Computed values

crystal & case & theory & I-Si-I angle [degrees] \\
\hline
gaseous SiHClI2⁻ & doublet, anion of: chlorodiiodosilane & ωB97X-D3(BJ) & 152 \\